Simulation summary

| compound | space group | functional | result |
|---|---|---|---|
| B2 MgTl | Pm-3m | GGA-PBEsol | density ρ 8.01 g/cm^3; D(EF) 0.38 per eV per atom |
| monoclinic cesium palladium platinum sulfide CsPdPtS3 | #12 | r2SCAN+rVV10 | density ρ 5.87 g/cm^3; energy above the lowest-energy combination of other phases -9 meV atom⁻¹; energy of cohesion 4.23 eV atom⁻¹ |